First-principles data

Ti4Mo2C3S3 in C2/c by DFT (r2SCAN) -> average volume per atom 12.6 A^3/atom
PaU4O10 in I4/m by hybrid DFT (HSE06) -> theoretical spin-resolved band gap (one channel) 5.47 eV
PuIr3B2 in P6/mmm by DFT (r2SCAN) -> number of 2p electrons per boron atom in filled states 2.5, occupied B 2p band center relative to the Fermi level -5.56 eV
Tl2PrScTe4 in P2/m by r2SCAN+rVV10 shifted to the HSE06 gap (remark: 4f levels left out) -> theoretical optical absorption onset relative to E_g 1.21 eV, direct absorption onset at α = 10 μm⁻¹ 2.24 eV, direct-transition absorption coefficient α(589 nm) 5.4 per μm, maximum theoretical PV efficiency for a 0.5-micrometer-thick absorber (direct absorption only) 5.8 %
Ba5Pt2Au5 in C2/m by DFT (r2SCAN) -> plasma energy 2.51 eV, RMS Fermi velocity 3.82 ×10⁵ m/s, bulk resistivity × electron mean free path 32.9 ×10⁻¹⁶ Ω m², smallest intraband plasma frequency 2.42 eV, largest intraband plasma frequency 2.61 eV, electrical resistivity times electron mean free path (ρ·λ) for transport along the best axis 29.8 ×10⁻¹⁶ Ω m²
ScZr2Zn5 in I4/mmm by DFT (r2SCAN) -> density of states at the Fermi level 0.46 per eV per atom
Ni4ZnIn in C2/m by DFT (r2SCAN) -> stiffness coefficient c11 237 GPa, stiffness coefficient c12 166 GPa, stiffness coefficient c13 122 GPa, stiffness coefficient c22 195 GPa, stiffness coefficient c23 151 GPa, stiffness coefficient c33 216 GPa
Y2Mg3Au2 in C2/m by DFT (r2SCAN) -> hyperbolic bandwidth 0.00 eV, avg. Im ε_inter for λ from 800 to 2500 nm 42
NH4NaMnP2O7·3H2O in Cc by hybrid DFT (HSE06) -> theoretical min. direct gap 5.36 eV
Fe3Ir in R-3m by DFT (r2SCAN) -> reflection dip wavelength λ_dip 460 nm, dip reflectance 52 %
ZrIrPdAl in F-43m by DFT (r2SCAN) -> interband ε_2 at 3 eV 12, interband ε_2 at 5 eV 15
Cr2P in P-62m by DFT (r2SCAN) -> maximum ρλ over the transport axes 36.8 ×10⁻¹⁶ Ω m², degree of spin polarization of the current -38 %